Calculated properties

crystal; space group; case; functional; remark; theoretical electronic band gap [eV]
Hf4Ga2BC; R3m; 1 + 1 superlattice; HSE06; -; 0.0
zinc-blende GaBi; F-43m; -; HSEsol; -; 0.0
HfFeZn4; F-43m; -; HSE06; doubtful: the gap is so narrow that the bands may be crossed or inverted; 0.0
CuBSeS; P-4; 2 + 2 superlattice; evGW0@PBEsol; -; 2.2
Ag2Cd2InGa; Pm; -; SCAN+rVV10; -; 0.0
CuAgP2N4; P2221; 2 + 2 superlattice; HSE06; -; 3.5
HfMn4Zn; F-43m; -; LDA; -; 0.0
TaNbB3; Amm2; 1 + 1 superlattice; r²SCAN; -; 0.0
CoNiCuSn; Amm2; 1 + 1 superlattice; vdW-DF-cx; -; 0.0
VWNi8; Pmmn; 2 + 2 superlattice; r2SCAN-L; -; 0.0
ZnPd3; P63/mmc; -; optPBE-vdW; -; 0.0
MoPt2-type VPt2; Immm; -; HSE06; -; 0.0
Mn2NiPdAl4; Pmmm; 1 + 1 superlattice; WC; -; 0.0
Ni4CuAgPb2; Pmm2; 1 + 1 superlattice; LDA; -; 0.0
TaNiP; Pnma; -; v2-sregTM; -; 0.0
Mn2CoRhZn4; P4/mmm; 1 + 1 superlattice; HSE06; -; 0.0